Calculated properties

Within DFT-r2SCAN, Sm2CuAs3O (Pnma, orthorhombic) is found to have an atomic volume of 19.6 Å³/atom.
Within r²SCAN+rVV10, CsVH2Cl8 (C2/m, monoclinic) is found to have a nearest-neighbour H–Cl distance of 1.32 Å, a nearest-neighbour V–Cl distance of 2.26 Å and a nearest-neighbour Cs–Cl distance of 3.41 Å.
Within DFT-r2SCAN, NiPdCuZn (F-43m) is found to have an orbital-resolved DOS at EF for Ni 3d (eV⁻¹ per Ni atom) of 0.26, an orbital-resolved DOS at EF for Pd 4d (eV⁻¹ per Pd atom) of 0.086, an orbital-resolved DOS at EF for Cu 3d (eV⁻¹ per Cu atom) of 0.10 and an orbital-resolved DOS at EF for Zn 3d (eV⁻¹ per Zn atom) of 0.008.
Cs2Pb2PaS6 (C2/m) was studied in r²SCAN+rVV10, where its atomic volume equals 32.5 Å³/atom.
Within r²SCAN+rVV10, Na3LaAc2S6 (C2/m, monoclinic) is found to have a Bader volume averaged over Na sites of 9.9 Å3, a Bader volume averaged over La sites of 21.4 Å3, a Bader volume averaged over Ac sites of 24.5 Å3 and a Bader volume averaged over S sites of 36.1 Å3.
GaCrF3 (P-1, triclinic) was studied in r²SCAN+SOC, where its anisotropy constant K equals 0.55 MJ/m³ and its magnetic anisotropy energy (MAE) equals 0.25 meV per magnetic atom.
Within DFT-r2SCAN, Mn4Zn2CN (P-3m1, trigonal) is found to have a magnetic moment per atom of 0.00 μB per atom.
LaZn2Si2 (I4/mmm, tetragonal) was studied in DFT-r2SCAN, where its real part of the relative permittivity at 633 nm equals -2.9 and its imaginary relative permittivity (2nk) at 633 nm equals 21.
Within DFT-r2SCAN, Y3MgAgAu2Ga2 (Amm2, orthorhombic) is found to have a worst-axis ρ0λ of 40.2 ×10⁻¹⁶ Ω m².
Ti2Co2Ni2GaAl (P-4m2, tetragonal) was studied in DFT-r2SCAN, where its μ_Co equals 1.40 Bohr magnetons and its μ_Ni equals 0.63 Bohr magnetons.
HgCr2(P2O7)2 (P-1, triclinic) was studied in r²SCAN+U, where its ΔE_hull equals 0.0 meV atom⁻¹, its mass density equals 4.30 g cm⁻³ and its formation enthalpy with spin-orbit coupling equals -2.303 eV atom⁻¹.
Mg6PtSn2 (Immm, orthorhombic) was studied in DFT-r2SCAN, where its nearest-neighbour Mg–Pt distance equals 2.67 Å and its nearest-neighbour Mg–Sn distance equals 2.92 Å.
Within DFT-r2SCAN, Li4InTcO6 (C2) is found to have a conduction-band density-of-states effective mass of 5.4 m₀, an effective density of states at the conduction band edge at 300 K of 3.1e+20 per cm³, an energy separation to the next conduction band of the same spin of 3.50 eV, an energy offset to the CBM of the other spin channel of 0.88 eV, an effective mass of a hole (m*h) of 4.1 m₀ and a valence band DOS mass of 5.6 m₀.
Within r²SCAN+U, Tl4AcNp3O12 (C2/m) is found to have a ΔEf of -2.49 eV atom⁻¹.
Within DFT-r2SCAN, Y2ScB6 (Pbam, orthorhombic) is found to have an unscreened Drude plasma energy of 2.64 eV, a smallest eigenvalue of the unscreened plasma frequency tensor of 2.20 eV, a lowest plasmon excitation energy of 17.17 eV, a solar absorptance of an opaque sample of 55 %, a daylight transmission at 10 nm thickness of 32 % and a width of the hyperbolic region of 0.00 eV.
CuSeO3 (P2_1/c, monoclinic) was studied in r²SCAN+rVV10 shifted to the HSE06 gap, where its static refractive index n(0) equals 1.99, its optical dielectric constant equals 3.95, its real part of the complex refractive index at 589 nm equals 2.05, its Δn (long-wavelength limit) equals 0.233, its Δn at 589 nm equals 0.274 and its Abbe number equals 18.
C3H3KN10O2 (P-1, triclinic) was studied in r²SCAN+SOC, where its magnitude of the valence-band spin splitting equals 0.00 meV, its valence-band linear Rashba/Dresselhaus spin-splitting coefficient equals 0.00 eV Å, its spin splitting of the conduction band equals 0.00 meV and its coefficient α of the linear-in-k spin splitting in the conduction band equals 0.00 eV Å.
Within r²SCAN+rVV10, Ba2ZnBiP (P2_1/m, monoclinic) is found to have an absolute value of eQV_zz/h at the bismuth nucleus of 252 MHz, a highest ν_NQR(Bi) of 38.6 MHz, a Vzz(P) of 3.44 ×10²¹ V/m² and a P quadrupolar asymmetry parameter ηQ of 0.98.
Within DFT-r2SCAN, CrNi9Cu2 (P4/mmm) is found to have an ωp of 3.45 eV, a Fermi velocity vF (rms) of 2.66 ×10⁵ m/s, a λ × ρ0 of 12.3 ×10⁻¹⁶ Ω m², a smallest principal plasma frequency of 3.15 eV, a ħω_p (max) of 3.60 eV and a product of resistivity and electron mean free path along the most favourable axis of 11.3 ×10⁻¹⁶ Ω m².
LaRhAs (P-6m2) was studied in DFT-r2SCAN, where its centroid of the occupied As 4s PDOS (EF = 0) equals -11.10 eV, its 4p orbital population per As atom (occupied states) equals 3.6 and its centroid of the occupied As 4p PDOS (EF = 0) equals -3.25 eV.
Within DFT-HSE06, AgHfCl6 (C2/m, monoclinic) is found to have a size of the largest magnetic moment inside any silver atomic sphere of 0.39 Bohr magnetons and a size of the largest magnetic moment inside any chlorine atomic sphere of 0.13 Bohr magnetons.
CsUVCl6 (P312, trigonal) was studied in DFT-HSE06, where its calculated band gap equals 3.12 eV.
Sr2FeSbO6 (P-1, triclinic) was studied in r²SCAN+U, where its conduction-band effective mass equals 2.30 m₀.
Within DFT-r2SCAN, SrAg2S2 (P-3m1, trigonal) is found to have an electron eff. mass (ab plane) of 0.22 m₀ and an electron effective mass along c of 0.21 m₀.
Within DFT-r2SCAN, FeNiGa (P3m1, trigonal) (remark: metallic, and in good metals electrons carry most of the heat) is found to have a B/G of 2.35, a compressional wave velocity of 5.58 km/s, a shear-wave speed cs of 2.91 km/s, a mean sound speed of 3.26 km/s, a Debye temperature θD of 425 K and a κL,min of 1.2 W m-1 K-1.
Within DFT-r2SCAN, La2MgHfO6 (P21/c) is found to have a 5d orbital population per La atom (occupied states) of 1.2, a La 5d-band center vs. VBM (occupied states) of -2.14 eV, a 4f orbital population per La atom (occupied states) of 0.2, a La 4f-band center vs. VBM (occupied states) of -1.23 eV, a 5d orbital population per Hf atom (occupied states) of 1.7 and a Hf 5d-band center vs. VBM (occupied states) of -2.55 eV.
Within DFT-r2SCAN, Ti3Ru4Al (I4/mmm, tetragonal) is found to have a worst-axis ρ0λ of 22.7 ×10⁻¹⁶ Ω m².
Ba3Cu2In9 (Immm) was studied in DFT-r2SCAN, where its L* equals 83, its CIELAB red-green coordinate a* equals 0.00, its CIE b* equals 1 and its CIELAB chroma equals 1.
RhPtCu (P3m1, trigonal) was studied in DFT-r2SCAN, where its real part of the relative permittivity at 633 nm equals -19 and its imaginary relative permittivity (2nk) at 633 nm equals 23.
La2PdAg (P2_1/m, monoclinic) was studied in DFT-r2SCAN, where its 4d orbital population per Ag atom (occupied states) equals 9.7 and its centroid of the occupied Ag 4d PDOS (EF = 0) equals -5.30 eV.
RhPd4Pt3 (Pmm2, orthorhombic) was studied in DFT-r2SCAN, where its modulus of rigidity equals 73.0 GPa, its Young's modulus (Y) equals 197 GPa, its Poisson's ratio σ equals 0.35, its mass density equals 15.4 g cm⁻³, its incompressibility K equals 217 GPa and its universal elastic anisotropy (AU) equals 0.95.
ScNi4Au (F-43m, cubic) was studied in DFT-r2SCAN, where its small-sphere absorption in water over the 400–700 nm range equals 19 μm²/μm³ and its small-sphere absorption in water over the 700–1350 nm range equals 3.4 μm²/μm³.